RbKMg2F6 (Fm-3m) was studied in DFT (PBE) (remark: doubtful), where its hole mass (harmonic mean over directions) equals 2.655 m_e. germanium carbide (GeC) (R-3m) (under uniaxial strain of +2.4% in the [0001] direction, other dimensions fixed) was studied in DFT (PBEsol) (remark: doubtful: the gap is so narrow that the bands may be inverted), where its hole mass (harmonic mean over directions) equals 0.300 m_e. Na4I3Cl (Pm-3m) was studied in mBJ, where its hole mass (harmonic mean over directions) equals 1.191 m_e. Within GLLB-SC, rock-salt strontium oxide (Fm-3m) ((111) plane strained biaxially by +1%, remaining dimensions unchanged) (remark: doubtful) is found to have a hole mass (harmonic mean over directions) of 1.340 m_e.